Computed values

| compound | space group | system | theory | remark | result |
|---|---|---|---|---|---|
| cubic La₇Nb | Fm-3m, cubic | (100) face | DFT (LDA) | - | surface formation energy 0.81 J/m^2 |
| thortveitite-type In₂Ge₂O₇ | C2/m, monoclinic | (110) face | r2SCAN+rVV10 | - | ionization energy 7.77 eV |
| tetragonal Pd₂CuAg | P4/mmm, tetragonal | - | r2SCAN+rVV10 | - | ρ 11.07 g cm⁻³; signed distance to the hull of all other phases (positive above) 15 meV per atom; cohesive energy per atom 4.13 eV per atom; total DOS at the Fermi energy 0.44 per eV per atom |
| NaLiCaZrF8 | I-4 | - | DFT-HSE06 | - | magnetic moment 0.00 μB/atom |
| LiAlTe2 | I-42d | (101) surface, against: water | band alignment in G0W0 (on r2SCAN's bands) | from the mean of two faces 0.9 eV apart; about 0.3 eV more on a face of like energy | quasiparticle ionisation energy (IE) from G_0W_0 6.60 eV; electron affinity from one-shot GW 2.86 eV; G0W0 driving force for oxygen evolution at pH 7 1.35 eV |
| orthorhombic RhGe | Pnma, orthorhombic | (011) face | DFT-r2SCAN | - | work function Φ 4.58 eV |
| rhombohedral PbCd₃Ti₄O₁₂ | R-3, rhombohedral | - | DFT-r2SCAN | - | formation energy per atom -2.54 eV per atom |
| orthorhombic Cs₂CuBi | Cmcm, orthorhombic | - | DFT-PBEsol | - | average volume per atom 40.3 Å³/atom |
| ThCr2Si2-type BaPd₂As₂ | - | (112) face | DFT-r2SCAN | - | work function Φ 3.53 eV |
| BiCuO2 | C2/c | - | DFT-HSE06 | - | calculated smallest direct band-gap energy E_g,dir 2.61 eV; calculated band gap including spin-orbit coupling 2.10 eV; ρ 6.87 g cm⁻³; signed distance to the hull of all other phases (positive above) 49 meV per atom |
| monoclinic Ca₂AlSbO₆ | P2₁/c, monoclinic | - | DFT-r2SCAN | - | average volume per atom 11.0 Å³/atom |
| orthorhombic Th₃Os₂Ir₂Si₄ | Immm, orthorhombic | - | DFT-r2SCAN | - | average volume per atom 19.2 Å³/atom |